| compound | symmetry | method | result |
|---|---|---|---|
| LiReO₄ | I-43m | HSE06 | theoretical band gap 6.00 eV |
| MgZn₂Be₂Te₅ | P-3m1 | r2SCAN+rVV10 | E_f -0.39 eV atom⁻¹ |
| ScCuZnP2 | P3m1 | r2SCAN | density 4.82 g/cm^3; energy above the convex hull of competing phases -23 meV atom⁻¹; cohesive energy (E_coh) 4.06 eV atom⁻¹ |
| HfWO₄ | I-4m2 | r2SCAN | density 8.90 g/cm^3; energy above the convex hull of competing phases 249 meV atom⁻¹; cohesive energy (E_coh) 6.99 eV atom⁻¹; N(EF) 0.15 per eV per atom |
| Sr₂As₃O₉I | P-3 | r2SCAN+rVV10 | total magnetic moment per atom 0.00 μB per atom |
| La3Hf4N3 | P-3 | r2SCAN | density 9.50 g/cm^3; energy above the convex hull of competing phases 91 meV atom⁻¹; cohesive energy (E_coh) 6.26 eV atom⁻¹; N(EF) 0.52 per eV per atom |
| MnZn2Ga2P4 | P2221 | r2SCAN+rVV10 | maximum on-site magnetic moment 3.73 Bohr magnetons; saturation magnetisation μ_0M_s 0.00 T; energy of the lowest non-ferromagnetic order relative to the ferromagnetic state -334 meV per magnetic atom |
| Sc₆Fe₁₆Si₇ | I4/mmm | r2SCAN | bulk modulus B 127 GPa |